Simulation summary

Al2Ca3O6(101) surface (space group No. 139), 7.2 Å slab by DFT (r2SCAN) => ionization potential (IP) 5.3 eV